Simulation summary

At the DFT-r2SCAN level, PtAuSn4 in P4/mmm shows a mean atomic volume of 24.0 A^3/atom.